freestanding (111)-oriented HfO2 thin film 5 cation layers thick, cut from the ferroelectric orthorhombic Pca2_1 phase, polar axis along c, 1×2 cell, OH⁻ added to the positive face and H⁺ to the negative face, 1 of each per 90 Å² cell
functional: r2SCAN on r2SCAN+rVV10 geometries
remark: not checked against measurements; includes the effect of the field from its faces' net charge
surface excess energy per unit area relative to the parent crystal and gaseous H2O at 0 K, averaged over both sides: 1.245 J/m2
E_rel w.r.t. monoclinic P21/c bulk and H2O(g) at 0 K: 410.9 meV per cation
H2O adsorption energy per pair of charges placed on the faces, relative to the clean slab (negative if exothermic): -2.874 eV

a free-standing (111) film of 5 cation layers cut from polar orthorhombic (Pca21) ZrO2, polar axis c, at +1.5% biaxial strain, bare
functional: r2SCAN on r2SCAN+rVV10 geometries
remark: not checked against measurements; includes the effect of the field from its faces' net charge
surface excess energy per unit area, averaged over both sides and referenced to the equally strained crystal: 1.383 J/m2
energy difference ΔE relative to the undeformed monoclinic (P21/c) bulk crystal: 467.6 meV per cation

freestanding (101)-oriented Hf0.5Zr0.5O2 thin film 8 cation layers thick, cut from the ferroelectric orthorhombic Pca2_1 phase, polarized along c, alternating planes of hafnium and zirconium, 1 oxygen per 37 Å² of each face exchanged one-to-one for NH
functional: one-shot HSE06 on r2SCAN+rVV10 orbitals and geometries
remark: not checked against measurements; includes the effect of the field from its faces' net charge
surface excess energy per unit area, averaged over the top and bottom surfaces and referenced to the crystal and free NH3 and H2O at 0 K: 2.201 J/m2
ΔE vs. bulk m-phase (P21/c) and free NH3 and H2O at 0 K: 698.2 meV per cation
E(products) − E(reactants) per O replaced by NH when the bare slab reacts with NH3 and liberates H2O: 0.915 eV